Calculated properties

1. CuAl3 in P-3m1: rSCAN calculated band gap E$_{g}$ 0.00 eV
2. Ta2VC3 in P-3m1, (10-10) surface, 10.8 Å film: vdW-DF-C09 (remark: doubtful: it includes the strain energy of another functional's geometry) surface energy σ 3.92 J/m^2
3. Al$_{2}$H$_{3}$P$_{3}$O$_{9}$ in P6$_{3}$/m, F$_\text{O}$ defect (2-fold site), 1 in 18: r2SCAN (remark: doubtful: it includes the strain energy of another functional's geometry) substitution energy 2.08 eV
4. Mg$_{3}$ZnO$_{4}$ in R$\bar{3}$m, (11$\bar{2}$0) facet, 7.6 Å film: PBE+D3(BJ) ionisation energy 4.31 eV
5. HfSTe in P$\bar{6}$m2, Cl$_\text{S}$ defect, 1 in 8: vdW-DF2 N(E) within ~0.4 eV of E$_{F}$ 0.578 states/eV per atom
6. Hf2TiN3 in I4/mmm, (110) surface, 6.7 Å film: PET-MAD-S 1.6 (machine-learned potential) surface energy σ 1.47 J/m^2
7. chalcopyrite copper gallium disulfide, (110) facet, 11.3 Å film: PBE (remark: doubtful: it includes the strain energy of another functional's geometry) surface energy σ 0.40 J/m^2
8. BiSb$_{3}$Se$_{3}$Te$_{3}$ in P1, Cd$_\text{Sb}$ defect (next to 2 Se and 4 Te), 1 in 9: PBE+D3(BJ) lattice parameter along the a axis 4.177 angstrom, b 7.188 angstrom, c-axis lattice parameter 10.01 angstrom, ⟨d⟩ from the doped site to its 6 NNs 3.003 angstrom, relative variation of the volume per atom -1.561 %
9. rock salt caesium chloride in Fm$\bar{3}$m, (110) facet, 22.5 Å film: PBEsol (remark: doubtful: it includes the strain energy of another functional's geometry) surface energy σ 0.20 J/m^2
10. GaAl$_{2}$Sb$_{3}$, (11$\bar{2}$0) thin film, about 9 Å thick ({110} on the underlying cubic axes): PBE ionisation energy 4.75 eV
11. Mg$_{2}$CdZnS$_{4}$ in Pm, Sb$_\text{S}$ defect (next to 3 Mg and 1 Zn), 1 in 16: PBE0 (remark: doubtful) net spin magnetisation per cell 1 μ_B
12. Ti$_{2}$CN in P$\bar{1}$, neutral V$_\text{Ti}$ defect (next to 3 C and 3 N), 32-atom cell, from the pure elements: PBE (remark: doubtful: it includes the strain energy of another functional's geometry) formation energy E$_{f}$ 5.56 eV
13. MoP$_{2}$ (molybdenum diphosphide) in C2/m, (100) facet, 14.7 Å film: PBEsol E$_{vac}$ − E$_{F}$ 4.63 eV
14. Sc$_{4}$O$_{3}$Se$_{2}$S in C2, (100) facet, 13.2 Å film: LDA (remark: doubtful: the cells may differ in a second way, such as a distortion that only some of them made, so their differences needn't come from the stated change) EA 4.21 eV
15. LaIrSi$_{3}$ in I4mm, neutral V$_\text{La}$ defect, 25-atom cell: r2SCAN avg. 1NN radial relaxation around the defect (+ outward, − inward) -0.068 angstrom, max. displacement of host atoms 0.140 angstrom
16. YSc2In3N6 in C2/m: PBE (remark: doubtful) hole effective mass m$_{h}$* harmonically averaged over directions 0.679 m_e
17. InGa$_{3}$Al$_{4}$P$_{6}$As$_{2}$ in Pm: PBEsol average distance between Ga and its 4 nearest neighbours 2.391 angstrom, average distance between In and its 4 nearest neighbours 2.511 angstrom
18. TiCrS4 in P2/m, sheet, 1 layer: r2SCAN magnetic moment per atom 0.36 Bohr magnetons per atom
19. Ga$_{2}$Al$_{2}$SiO$_{8}$ in C2/m, neutral V$_\text{Al}$ defect, 26-atom cell: r2SCAN net spin magnetisation per cell 3 μ_B, highest spin magnetic moment among all atomic sites 0.441 μ_B
20. Cu3SbSe4 in I-42m, (100) surface, 5.6 Å film: WC E$_{vac}$ − E$_{F}$ 5.15 eV
21. B1 yttrium mononitride, (001) facet, 9.7 Å film: BLYP ionisation energy 2.57 eV
22. MgCdZn$_{2}$S$_{4}$ in P3m1: PBEsol C13 45.82 GPa, C33 120.6 GPa, C44 19.52 GPa
23. NbWSe4 in P-6m2, neutral W-on-Se antisite (next to 3 Nb), 24-atom cell: rVV10 N(E) within ~0.4 eV of E$_{F}$ 0.225 states/eV per atom
24. Sn$_{2}$SiGe$_{3}$ in Cm, (010) facet, 8.5 Å film, hydrogen-capped: HSE06 calculated minimum direct energy gap 1.916 eV